DFT results

KYCdBr6 (P-31c) was studied in r2SCAN meta-GGA, where its non-SOC r2SCAN band gap equals 4.06 eV.

Mg6Ir2Pt (P-3m1) was studied in r2SCAN meta-GGA, where its single-crystal elastic constant C11 equals 187 GPa, its single-crystal elastic constant C12 equals 76.9 GPa, its single-crystal elastic constant C13 equals 39.6 GPa, its single-crystal elastic constant C33 equals 183 GPa, its single-crystal elastic constant C44 equals 41.5 GPa and its single-crystal elastic constant C14 equals -19.1 GPa.